Computed values

LTO La2CuO4
functional: r2SCAN+SOC
DOS within ~0.4 eV of EF: 0.136 states/eV per atom